Calculated properties

When Sr3Ca5Mn8O24 (space group Pm) is calculated with r2SCAN, the largest local moment is 2.39 μB, the J_s is 0.00 T and the ferromagnetic stabilization energy relative to the lowest competing magnetic order is -55 meV per magnetic atom.

When RuY3GdI5 (space group Aem2) is calculated with r2SCAN (remark: the magnetic order is undecided), the largest local moment is 7.07 μB, the J_s is 0.00 T and the ferromagnetic stabilization energy relative to the lowest competing magnetic order is 0.0 meV per magnetic atom.